Computed values

r2SCAN+rVV10 run on WF6 adsorbed on amorphous SiO2 with 4.1 Si-CH3 per nm², coverage 0.69 per nm², intact (remark: not checked against measurements; one small patch, and a learned potential made the glass) finished: adsorption energy (negative if bound) = -0.48 eV
DFT-r2SCAN run on diamond cubic Si [Fd-3m], interstitial C next to interstitial C, charge -1, C2h symmetry, local vibrational mode: the 4th highest of 5 finished: harmonic wavenumber = 712 cm-1, harmonic wavenumber (¹³C in place of ¹²C at both of the defect's C) = 693 cm-1, harmonic wavenumber (³⁰Si in place of ²⁸Si at a Si 1.81 Å from the defect's C) = 708 cm-1
DFT-r2SCAN run on a-InGaZnO (In:Ga:Zn = 5:1:6), In atom (bonded to 5 O; 3.79 Å from the defect) at interstitial H (charge +1; as a hydroxyl; nearest metals Zn at 2.6 Å, Ga at 2.7 Å, Zn at 2.8 Å, Zn at 2.8 Å and In at 2.9 Å) (remark: such values missed their lab check, which had only other elements; a learned potential made the glass) finished: quadrupole coupling C_Q of ¹¹⁵In = 111 MHz, field-gradient asymmetry η = 0.86
DFT-HSE06 run on 4H-SiC [P63mc], Li migration by the interstitial mechanism, path: the lowest for long-range travel within one plane, charge +1 (remark: not checked against measurements) finished: migration barrier = 2.01 eV
transition-state theory on rev-vdW-DF2//r2SCAN+rVV10 run on clean ruthenium (0001) surface, reaction RuCp2 → C10H9Ru* + H* (by C-H scission; RuCp2 = bis(cyclopentadienyl)ruthenium), surface cell area 1.01 nm², p = 10 Pa (remark: this method missed its lab check on sticking probabilities; a higher saddle may lie on the way; crowded by its periodic images; the adsorbed molecule has a nearly broken bond) finished: Arrhenius activation energy of the reaction from the adsorbed state (250 °C) = 0.50 eV, log10 of the rate constant of the reaction from the adsorbed state in s⁻¹ (250 °C) = 7.7
DFT-r2SCAN run on a-InGaZnO₄ obtained at a quenching rate of 3 K ps⁻¹, O atom (bonded to 2 In, 1 Ga and 1 Zn; 3.64 Å from the defect) at an O vacancy holding two H (charge +2; as one H on metal and a hydroxyl; the missing O was bonded to 1 In, 1 Ga and 1 Zn; nearest metals In at 2.0 Å, Ga at 2.0 Å, Zn at 2.5 Å, Zn at 2.9 Å and Ga at 2.9 Å) (remark: such values missed their lab check; a learned potential made the glass; the sign means little, as η is near 1) finished: quadrupole coupling C_Q of ¹⁷O = -2.05 MHz, field-gradient asymmetry η = 0.97
BEEF-vdW on rescaled rev-vdW-DF2 geometries run on Ag_Co in CoSi(100) (Co/Si-terminated, site depth 4.3 Å) (remark: the same calculation in rev-vdW-DF2 missed its lab check on pure metals; the clean slab may be magnetic) finished: substitution energy (Ag taken from solid Ag, Co returned to ferromagnetic solid Co) = 3.08 eV
DFT-HSE06 run on polar o-Hf₀.₅Zr₀.₅O₂ with 3.12% of the cations replaced by Ba and 1.56% of the O sites left vacant as compensation, fully relaxed, single Zr₁₆Hf₁₅BaO₆₃ SQS (remark: not checked against measurements) finished: mean optical permittivity = 4.53
DFT-HSE06 run on InP (indium phosphide), substitutional Co impurity at the In site (remark: this method missed its lab check) finished: highest stable charge = 0.00 e, lowest stable charge = -1 e
DFT-HSE06 run on polar orthorhombic (Pca21) HfO2 with Ce on 6.25% of the cation sites, stress-free, one quasi-random Hf30Ce2O64 cell, single domain, axis 1 the long one and 3 along the polarization as counted from fluorite (remark: not checked against measurements) finished: piezoelectric constant e33 = -1.36 C/m², piezoelectric constant e31 = -1.86 C/m², piezoelectric constant e32 = -1.44 C/m², piezoelectric constant e15 = -0.29 C/m², piezoelectric constant e24 = 0.54 C/m²
r2SCAN with semicore states run on a-InGaZnO (In:Ga:Zn = 1:3:2), Zn atom (bonded to 4 O at 1.94 to 2.04 Å), quenched structure 5, no defects (remark: such values missed their lab check; a learned potential made the glass) finished: quadrupole coupling C_Q of ⁶⁷Zn = 32.8 MHz
rev-vdW-DF2 run on substitutional Cl on the Se site in a freestanding puckered SnSe monolayer finished: most stable charge with Fermi level in mid gap = 1 e